First-principles data

According to DFT (PBEsol), the Mg₃Y₄Bi(112̄0) surface (R3̄m) (13.3 Å film) has a surface formation energy of 0.95 J/m^2.

At the HISS+SOC level, neutral V_Te in ordered MgS₀.₅Te₀.₅ (R3m) (64-atom cell) shows a computed largest E_g near the Fermi energy of 2.302 eV and a computed energy gap between occupied and unoccupied states of 2.302 eV.

According to DFT (PBEsol), neutral antisite vanadium on the titanium sublattice in Zr₂Ti₂VC₅ (R3̄m) (40-atom cell) has a near-Fermi-level density of states (DOS, window half-width ≈ 0.4 eV) of 0.290 states/eV per atom.

According to HSE06 hybrid DFT, a neutral Sn-on-Ge antisite (site 1 of 2) in HfSnGe2O8 (Imm2) (36-atom cell) has a computed largest E_g near the Fermi energy of 3.679 eV and a computed energy gap between occupied and unoccupied states of 3.679 eV.

At the MACE-MPA-0 (machine-learned potential) level, barium thioaluminate (I422) shows a lowest zone-centre optic mode frequency (negative when imaginary) of 41.78 1/cm.

According to r2SCAN meta-GGA, the In₂BP₃(100) surface (I4̄m2) (7.5 Å film) (remark: doubtful: the gap is so narrow that the bands may be crossed or inverted) has a computed minimum direct energy gap of 0.553 eV.

At the r2SCAN meta-GGA level, the CsSrBiBr₆(112̄0) surface (P312) (7.6 Å film) shows a surface formation energy of 0.14 J/m^2.

At the r2SCAN+rVV10 level, HfZr₂TiS₈ (Pm) shows a computed minimum direct energy gap of 0.987 eV.

At the r2SCAN meta-GGA level, Ti₂VTa₃Ge₃ (Amm2) shows a ΔH_f of -0.46 eV/atom.

According to vdW-DF, In₅Sn₃ (P4/mmm) (remark: doubtful: it includes the strain energy of another functional's geometry) has a ΔH_f of 0.11 eV/atom.

At the r2SCAN+D3(BJ) level, Te5S (P1) shows a V/N of 32.9 Å³ per atom.

At the MVS level, Pb_In (next to 4 Ca, 2 Ga and 6 In) in ordered CaIn₂.₅Ga₀.₅ (I4/mmm) (1 in 20) shows a near-Fermi-level density of states (DOS, window half-width ≈ 0.4 eV) of 0.429 states/eV per atom.

According to DFT (PBEsol), a slab cut parallel to the (112̄0) plane of Ho₂CF₂ (about 7 Å thick, with Er for the outermost Ho) has an ionisation energy of 2.95 eV.

At the DFT (PBEsol) level, diiron silicide (P6̄2m) shows a magnetization M of 1.29 μB/atom.

According to DFT-LDA, a neutral Cu interstitial in SrMgCu2 (P63/mmc) (32-atom cell) has a near-Fermi-level density of states (DOS, window half-width ≈ 0.4 eV) of 0.461 states/eV per atom.

According to rigid-ion Morse (force field), ZrSi₂O₆ (C2/c) has a V/N of 12.6 Å³ per atom.